MACE-MPA-0 (machine-learned potential) gives substitutional Na on the Mo site (Na_{Mo}) in MoMgN2 [P63/mmc] (substituted fraction x = 1/8) a substitution energy of 3.56 eV.
GGA-PBEsol predicts that substitutional Pd on the Au site (Pd_{Au}) in Zn5AuSr2 [P21/m] (substituted fraction x = 1/4) has a substitution energy of 0.24 eV.
DFT-LDA gives substitutional Sb on the As site (Sb_{As}) in ordered InP0.75As0.25 [Pmm2] (substituted fraction x = 1/4) a substitution energy of 0.42 eV.
r²SCAN gives Hf substituting for Y in YNiAl5 [P4/mmm] (1 in 4) a substitution energy of 0.17 eV.
PET-OMAD-S (machine-learned potential) predicts that substitutional Hg on the Au site (Hg_{Au}) in AuNi4La2Sb3 [P-4m2] (substituted fraction x = 1/4) has a substitution energy of 0.21 eV.
r²SCAN gives Nb substituting for Ta (site 1 of 2) in LaYTa2O8 [C2] (1 in 4) a substitution energy of 0.43 eV.
r²SCAN+D4 predicts that substitutional Br on the Te site (Br_{Te}) (site 4 of 6) in HgCd6SeTe6 [R3m] (substituted fraction x = 1/18) has a substitution energy of 0.08 eV.
r²SCAN predicts that In substituting for Cd in K2CdAsH [P21/m] (1 in 8) has a substitution energy of 0.86 eV.